First-principles data

Crystal; Symmetry; Case; Functional; Remark; Result
Zn3CdTe4; No. 186; -; GGA-PBE; doubtful: it includes the strain energy of another functional's geometry; enthalpy of formation -0.44 eV atom⁻¹
WTa2; No. 69; -; SevenNet-0 (machine-learned potential); without LO-TO splitting; highest optical phonon frequency at Γ 133 cm-1
NbW2Al6; No. 21; -; GGA-PBEsol; -; D(E) averaged from about 0.2 eV below to about 0.2 eV above EF 0.771 states/eV per atom
NbTiSiGe; Pmmm; at 10 GPa; GGA-PBE; -; V/N 15.0 Å3/atom
Sc3InGa2N6; No. 8; -; MACE-MPA-0 (machine-learned potential); -; V/N 11.1 Å3/atom
Zn2SSe; No. 156; biaxially strained by -3.6% in the (0001) plane; HSE06@PBE; -; calculated band-gap energy 2.55 eV
InAuSb2; No. 156; fixed InGaSb2 cell; GGA-PBEsol; without LO-TO splitting; highest optical phonon frequency at Γ 159 cm-1
SiGe7; No. 215; -; GFN1-xTB (tight binding); -; minimum optical phonon frequency ω_min at the Γ point (imaginary modes negative) 60.96 cm-1